Compound  Space group  Method  L* value  Colour parameter a*  Color parameter b*  CIELAB chroma C*
Np1 Ru2 Si2  I4/mmm  r2SCAN  75  -2  6  6